First-principles data

Calculations on CuCo (space group P-6m2) (on the lattice of RhCo) with PBE yield a net moment of 0.87 μB/atom.